Calculated properties

amorphous InGaZnO4 of low density (5.53 g/cm³), In atom (bonded to 6 O at 2.06 to 2.43 Å), defect-free, quenched sample 3 by HSE06 on r2SCAN geometries (remark: such values missed their lab check, which had only other elements; a learned potential made the glass) => ¹¹⁵In quadrupolar coupling constant C_Q -208 MHz